* ZrNi2Al5 [I4/mmm]: r²SCAN ρ(300 K) for 8 nm × 8 nm wire (r2SCAN, SOC-corrected where applicable) 26.0 uOhm cm, electron momentum relaxation time at 300 K (Drude model) 20.4 fs, r2SCAN Ziman electron-phonon resistivity at 77 K, SOC-corrected where applicable 1.56 uOhm cm, unscreened plasma frequency ωp from the r²SCAN functional 4.20 eV, r2SCAN phonon-limited temperature coefficient of resistivity α at 300 K with any correction for spin-orbit coupling 0.388 % per K, r2SCAN electrical resistivity anisotropy ratio (max/min, including any SOC correction) 2.25
* BaAu2O4 [I41/a], gap: HSE06, wavelength: 2000, pitch: 900, height: 1000: Meep, on r²SCAN with the gap of HSE06 efficiency η of a metalens zone (λ = 2000 nm) 45 %
* AgAl3As2Se2 [P-4m2], temperature: 300, grain: 20, mass of: Ag, mass: 63.5: Boltzmann equation in the hybrid HSE06, with Ag's mass set to 63.5 coherence fraction κC/κL at 300 K (HSE06 phonon BTE, one element's mass changed) 2.88 %, 4ph share of the total scattering rate of heat-carrying phonons at 300 K (HSE06 phonon BTE, mass substitution on one element) 21.0 %, median mean free path for heat conduction at 300 K from the phonon Boltzmann equation with HSE06 and a modified mass for one element 22.9 nm, HSE06 phonon BTE thermal conductivity in the a direction at 300 K with a modified mass for one atomic species 5.00 W/mK, κL along b at 300 K (BTE, HSE06, one element's mass modified) 5.00 W/mK, lattice thermal conductivity along the c axis at 300 K (BTE, HSE06) with the atomic mass of one element altered 1.96 W/mK
* CdAl12O19 [P63/mmc]: DD-r²SCANH with spin-orbit coupling calculated electronic band gap 5.48 eV